Simulation summary

Crystal  Space group  Case  Method  Surface energy per unit area [J m⁻²]
V4NiGa  Cmmm  (100) surface, 3.9 Å film  SevenNet-0 (machine-learned potential)  2.56